1. •Si≡SiO2 dangling-bond center close to the interface between SiO2 and (110)-oriented Si0.75Ge0.25 biaxially strained to Si, 1.4 Å into the amorphous SiO2 from interface 1, total charge 0, reaction: Si-F + H2O → Si-OH + HF: r²SCAN+rVV10 (remark: one path at one site in one model; an end point may not be fully relaxed; the reactants have a lower arrangement; not checked against measurements) ΔE = E_final − E_initial -0.38 eV
2. V adatom on free-standing O-doped 1H-MoTe2 monolayer (one upper-face Te replaced by O), transition state for permeation through the layer: r²SCAN+rVV10 distortion energy of the sheet 2.76 eV